Calculated properties

formula & symmetry & theory & result \\
\hline
strontium rhodium silicide (SrRh3Si2) & #191 & DFT-r2SCAN & elastic constant (C11) 258 GPa; elastic constant (C12) 70.1 GPa; elastic constant (C13) 123 GPa; elastic constant (C33) 299 GPa; elastic constant (C44) 90.8 GPa \\
Ca2PtGa3 intermetallic & #194 & DFT-r2SCAN & states at the Fermi level per eV per atom of its element (Ca 3d) 0.25; states at the Fermi level per eV per atom of its element (Pt 5d) 0.21; states at the Fermi level per eV per atom of its element (Ga 4s) 0.038; states at the Fermi level per eV per atom of its element (Ga 4p) 0.34 \\